{"formula": "Mn5TiO8", "sg": "C2/m, No. 12", "xc": "PBE+U", "lattice parameter along the a axis [Å]": 19.99, "b-axis lattice constant [Å]": 6.361, "c-axis length [Å]": 5.376, "∠(a, c) of the conventional cell [deg]": 101.2}
{"formula": "SnSi4C5", "sg": "P3m1", "case": "+2% uniaxial strain along [0001]", "xc": "HSE06@PBE", "computed minimum direct band gap [eV]": 3.305}
{"formula": "SbBN2", "sg": "Pmmn, No. 59", "xc": "LDA", "DOS within ~0.2 eV of E_F [states/eV per atom]": 0.279}
{"formula": "AlCo2O4", "sg": "Imma, No. 74", "xc": "PBE+U", "lattice parameter along the a axis [Å]": 5.751, "b-axis lattice constant [Å]": 5.790, "c-axis length [Å]": 8.150}